Computed values

Task: estimate the PBEsol result for W5Si3 in I4/mcm (-1% uniaxial strain along [001]).
Answer: average volume per atom 14.1 Å3/atom